DFT results

## Sb3Se4 (space group C2/m, no. 12), 2D form, 1L
DFT (LDA) results
E_vac − EF: 4.60 eV

## MgYCu2 (space group Fm-3m), (110) surface, 11.6 Å film
r2SCAN+D3(BJ)+SOC results
E_vac − EF: 3.26 eV

## Ag2CuAl2 (space group R-3m, no. 166), (10-11) surface, slab thickness = 4.9 Å
DFT-PBEsol results
E_vac − EF: 4.38 eV

## MnPt2Ni9, slab model of the (0001) surface, thickness ≈ 12 Å, indexed as {111} in the underlying cubic cell, Fe substituted for the outermost Ni
DFT-PBEsol results
E_vac − EF: 5.22 eV